Simulation summary

- CoGe₇ [#123]: r2SCAN meta-GGA (remark: the magnetic order is undecided) total magnetic moment per atom 0.11 μB per atom